DFT results

formula; space group; case; method; remark; average electron effective mass [mₑ]
KCO₂H; Cmcm; (100) biaxial strain, ε∥ = +2%, ε⊥ = 0; AM05; -; 2.14
KAlSe2; I4/mcm; +2.4% biaxial strain in the (001) plane; GGA-PBEsol; -; 0.22
Na₂HgSiSe₃Te; Cm; -; r2SCAN meta-GGA; -; 0.18
ScGaO₃; R3̄c; -; GGA-PBEsol; -; 1.39
BaSrPb₂S₄; P2/m; -; r2SCAN meta-GGA; -; 0.30
Ba2YLuAu2Te6; C2/m; -; r2SCAN meta-GGA; -; 0.77
NaScTe2; P63/mmc; -; mTASK; -; 0.62
BaCu₂O₂; I4₁/amd; +1% uniaxial deformation along [100]; GGA-PBEsol; -; 0.34
K₃TaSeTe₃; R3m; -1% uniaxial deformation along [0001]; GGA-PBEsol; -; 0.96
C₄H₂₀Cl₆Ir₂O₆; P1̄; -0.8% (001) biaxial strain; rVV10; doubtful; 3.52
Mo₃S₄Se₂; Cm; pressurized to 4 GPa; GFN1-xTB (tight binding); doubtful; 1.06
LaGaB₂O₆; R3̄; -; r2SCAN meta-GGA; -; 1.68
Si₂CN₄; Aea2; -; GFN1-xTB (tight binding); -; 1.60
Sc2VAsO8; I-4; +2% uniaxial strain along [001], other dimensions held; DFT-LDA; -; 3.08
LuCuO3; Pbcm; +2.25% shear strain between [010] and [001]; GGA-PBEsol; doubtful; 3.76
CsMg₃CdP₃; Pmm2; in the unit cell of CsMg₃CdAs₃; GGA-PBEsol; doubtful; 0.23
Ca₆NAsBi₂; Fm3̄m; -; GGA-PBEsol; -; 0.04
Sr3TiSiO7; I4mm; -; r2SCAN+rVV10; -; 0.61
Na₃Ba₃As₂Bi; P6̄2m; pressurized to 3 GPa; DFT-LDA; -; 0.20
BiInS3; R3m; -; HISS+SOC; -; 0.34
C6Al2Cl10N2S4; P-1; at 0.5 GPa; DFT-LDA; -; 1.40
Mg2Cd4Se5S; P1; -; vdW-DF; -; 0.14
Cs₄BeAsP; R3m; -; rSCAN; -; 0.34
fluorine; I4/m; -; r2SCAN+D3(BJ); -; 3.26